First-principles data

| crystal | space group | method | result |
|---|---|---|---|
| CNb2 | P-3m1 | PET-MAD-S 1.6 (machine-learned potential) | G_Hill 58.55 GPa; Hill Young's modulus E_H 160.3 GPa; single-crystal elastic constant C11 351.4 GPa; single-crystal elastic constant C12 123.4 GPa; single-crystal elastic constant C13 136.6 GPa; single-crystal elastic constant C33 332.7 GPa |
| GeSn3O8 | C2/m | rigid-ion Morse (force field) | G_Hill 126.0 GPa; Hill Young's modulus E_H 319.2 GPa; VRH Poisson's ratio 0.267; longitudinal acoustic velocity (polycrystalline average) 7.620 km/s; transverse wave speed c_T in a polycrystalline solid 4.294 km/s; θ_D from the mean sound velocity 634.2 K |